Simulation summary

We ran PBEsol on HSE06 geometries on the Ga(Si)–S(O) pair in quartz (silica) in P3221 (charge 0, spin 1/2, about C1 symmetry, nucleus: Si with 3 O at 1.59 to 1.60 Å and 1 S at 2.12 Å, 2.12 Å from the atom with the most spin) (remark: the isotropic part lacks core polarization) and found that its ²⁹Si isotropic hf coupling (A_xx + A_yy + A_zz)/3 is 22.1 MHz and its anisotropic ²⁹Si hyperfine constant b (A∥ = a + 2b) is 0.44 MHz.
When Hg(Hf) in baddeleyite-type hafnium oxide (charge -1, spin 1/2, about C1 symmetry, nucleus: O with 3 Hf at 2.14 to 2.21 Å and 1 Hg at 2.21 Å, 4.36 Å from the atom with the most spin) is calculated with PBEsol on HSE06 geometries, the Fermi contact hyperfine coupling a_iso of ¹⁷O is -24.1 MHz, the anisotropic part b of the ¹⁷O hyperfine interaction (A∥ = a_iso + 2b) is -17.5 MHz, the electric quadrupole interaction constant eQV_zz/h of O-17 is -3.53 MHz and the ∫(ρ↑ − ρ↓) dV over the atom's Voronoi cell is 0.109 electrons.